DFT results

PBEsol on rescaled r2SCAN geometries predicts that cleavage along a (111) plane doped with Os at Rh sites in Rh [Fm-3m, #225] (osmium sheet concentration 4.0/nm², equivalent to 1 in every 4 primitive planar cells, neutral supercell, split at an interlayer distance of 2.19 Å) (remark: not checked against measurements; may be of another magnetic state) has a change in the rigid work of separation per Os atom (from the pure crystal's) of 0.46 eV, a peak traction (in rigid separation, estimated at r2SCAN's peak opening) of 40.3 GPa and a relative change in the peak traction (from the pure crystal's, estimated at r2SCAN's peak opening) of 6.4 %.